Calculated properties

BeGeN2 (Pna21), electrons by r2SCAN with spin–orbit coupling -> Seebeck coefficient at 600 K (doping 1e+18 per cm³) -454 μV/K, Seebeck coefficient at 600 K (doping 1e+19 per cm³) -260 μV/K, Seebeck coefficient at 600 K (doping 1e+20 per cm³) -99 μV/K
Ga1 Re1 Si1 (P4/nmm), electrons by HSE06 with spin–orbit coupling -> Seebeck coefficient at 300 K (doping 1e+18 per cm³) -534 μV/K, Seebeck coefficient at 300 K (doping 1e+19 per cm³) -338 μV/K, Seebeck coefficient at 300 K (doping 1e+20 per cm³) -158 μV/K, Seebeck coefficient at 300 K (doping 1e+21 per cm³) -53 μV/K
6H-cadmium diiodide (P3m1) by r2SCAN+rVV10 -> highest phonon frequency 150 cm-1, mean phonon frequency 80 cm-1, Debye temperature of the mean phonon frequency 153 K, widest phonon gap 0 cm-1, zero point energy 14.8 meV/atom, isochoric specific heat at 298 K 0.201 J/(g K); vs expt.: CdI2 (CdI2 type, P-3m1): Debye temperature 123.7 K (298 K, from elastic constants, Hill average of single-crystal elastic constants, Brillouin scattering)
B1 yttrium(III) nitride, holes by HSE06 with spin–orbit coupling -> highest power factor over relaxation time (300 K) 11 ×10¹⁰ W/(m K² s), highest power factor over relaxation time (600 K) 36 ×10¹⁰ W/(m K² s), highest power factor over relaxation time (900 K) 84 ×10¹⁰ W/(m K² s)
hexagonal Na3Bi (P63/mmc), holes by HSE06 with spin–orbit coupling -> Seebeck coefficient at 600 K (doping 1e+18 per cm³) -37 μV/K, Seebeck coefficient at 600 K (doping 1e+19 per cm³) 45 μV/K, Seebeck coefficient at 600 K (doping 1e+20 per cm³) 153 μV/K, Seebeck coefficient at 600 K (doping 1e+21 per cm³) 72 μV/K
Na6 P4 Pb3 S16 (R3m) by r2SCAN meta-GGA -> static dielectric constant 13.7
B2 Ir3 Th1 (P6/mmm) by r2SCAN meta-GGA -> rms displacement at 298 K (Th, c) 0.070 Å, rms displacement at 298 K (Th, perpendicular to c) 0.071 Å, rms displacement at 298 K (Ir, c) 0.099 Å, rms displacement at 298 K (Ir, perpendicular to c) 0.056 Å, rms displacement at 298 K (B, c) 0.069 Å, rms displacement at 298 K (B, perpendicular to c) 0.091 Å
ordered InSe0.5S0.5 (R3m) by r2SCAN with spin–orbit coupling (remark: The undoped crystal's own electrons and holes change the coefficient by 10 μV/K or more up to 10¹⁸ per cm³ at 300 K, up to 10¹⁹ at 600 K and up to 10²⁰ at 900 K, and the second set's often at heavier doping and lower temperature too. Those values, of which some even have their sign reversed, hang on the gap, and on giving electrons and holes the same relaxation time. r2SCAN usually makes a gap too narrow. HSE06 gives these bands a gap of 0.49 eV) -> undoped Seebeck coefficient (300 K) -21 μV/K, undoped Seebeck coefficient (600 K) -41 μV/K, undoped Seebeck coefficient (900 K) -58 μV/K
ordered ZrSe1.5S1.5 (Pm) by r2SCAN+rVV10 and r2SCAN -> elastic constant (C46) 1.6 GPa
barium borophosphate (P3121) by r2SCAN meta-GGA (remark: signs depend on the cell's orientation) -> piezoelectric strain coefficient (d11) 1.4 pC/N, piezoelectric strain coefficient (d14) -4.8 pC/N
Ca3Cr2Si3O12 garnet by r2SCAN+U -> mean phonon frequency (Ca) 239 cm-1, mean phonon frequency (Cr) 322 cm-1, mean phonon frequency (Si) 577 cm-1, mean phonon frequency (O) 505 cm-1
Al1 Au1 Pr1 (Pnma) by r2SCAN meta-GGA -> resistivity rise at 300 K 0.35 % per K, resistivity at 77 K 17 μΩ cm, resistivity of 8nm wire along best of three axes at 300 K 84 μΩ cm, current weighted mean free path at 300 K 2.4 nm, Drude lifetime at 300 K 5.7 fs, electronic thermal conductivity by Wiedemann Franz at 300 K 8.5 W/(m K)
Ag5 Au1 F6 (C2/m) by r2SCAN with spin–orbit coupling (remark: The undoped crystal's own electrons and holes change the coefficient by 10 μV/K or more up to 10¹⁸ per cm³ at 600 K and up to 10²⁰ at 900 K, and the second set's often at heavier doping and lower temperature too. Those values, of which some even have their sign reversed, hang on the gap, and on giving electrons and holes the same relaxation time. r2SCAN usually makes a gap too narrow. HSE06 gives these bands a gap of 1.76 eV) -> undoped Seebeck coefficient (600 K) -268 μV/K, undoped Seebeck coefficient (900 K) -252 μV/K
C15 LaPt2 (Fd-3m) by r2SCAN meta-GGA -> plasma energy 3.1 eV, root mean square Fermi speed 0.50 ×10⁶ m/s, states of both spins at Fermi level 0.30 per eV per atom, electron phonon coupling lambda 0.22, transport electron phonon coupling 0.22, phonon energy below which half of the transport coupling lies 8.5 meV
Ba1 Na2 O4 Pb1 (I-42m) by r2SCAN meta-GGA -> electron Frohlich coupling 2.54, electron polaron binding 112 meV, electron polaron mass 0.85 m_e, hole Frohlich coupling 6.97, mean longitudinal polar phonon 43 meV
As2 Nb1 Ni1 (Pnma) by r2SCAN meta-GGA -> superconducting temperature at other mu star (0.10) 0.11 K, superconducting temperature at other mu star (0.16) 0.00 K
ordered Hf0.5Zr0.5Se0.5S2.5 (Pm), for T = 300 K by r2SCAN+rVV10 -> median speed (heat carriers along the best direction) 2.4 km/s, median lifetime (heat carriers along the best direction) 24 ps
barium metatitanate (P21/m), electrons by HSE06 with spin–orbit coupling -> Seebeck coefficient at 300 K (doping 1e+18 per cm³) -444 μV/K, Seebeck coefficient at 300 K (doping 1e+19 per cm³) -250 μV/K, Seebeck coefficient at 300 K (doping 1e+20 per cm³) -96 μV/K, Seebeck coefficient at 300 K (doping 1e+21 per cm³) -58 μV/K
sphalerite (zinc monosulfide), electrons by PBEsol on HSE06 bands -> density of states mass of all valleys at 300 K 0.20 m_e, effective density of states at 300 K 0.23 ×10¹⁹ per cm³, modelled Seebeck coefficient at 1e18 per cm3 at 300 K -240 μV/K, modelled highest power factor at 300 K 4.4 μW/(cm K²), electronic permittivity 5.20, static permittivity 8.4
As1 Ca2 O7 V1 (Cm), holes by HSE06 with spin–orbit coupling -> Seebeck coefficient at 900 K (doping 1e+18 per cm³) 854 μV/K, Seebeck coefficient at 900 K (doping 1e+19 per cm³) 656 μV/K, Seebeck coefficient at 900 K (doping 1e+20 per cm³) 458 μV/K, Seebeck coefficient at 900 K (doping 1e+21 per cm³) 263 μV/K
SnGe3O8 (Immm), holes by HSE06 with spin–orbit coupling -> Seebeck coefficient at 300 K (doping 1e+18 per cm³) 534 μV/K, Seebeck coefficient at 300 K (doping 1e+19 per cm³) 338 μV/K, Seebeck coefficient at 300 K (doping 1e+20 per cm³) 156 μV/K, Seebeck coefficient at 300 K (doping 1e+21 per cm³) 47 μV/K
P1 S2 Sc1 Se2 (P-1), for T = 300 K by r2SCAN+rVV10 -> cubic forces at classical thermal displacements percent of harmonic 17, four phonon percent of heat carrying phonons scattering 6, tunnelling percent of conductivity 5
monoclinic diarsenic triselenide by r2SCAN+rVV10 -> rms displacement along one axis at 0 K (As) 0.046 Å, rms displacement along one axis at 0 K (Se) 0.049 Å
thallous tetrafluoroborate (Pnma), electrons by r2SCAN with spin–orbit coupling -> highest power factor over relaxation time (300 K) 8.1 ×10¹⁰ W/(m K² s), highest power factor over relaxation time (600 K) 22 ×10¹⁰ W/(m K² s), highest power factor over relaxation time (900 K) 29 ×10¹⁰ W/(m K² s)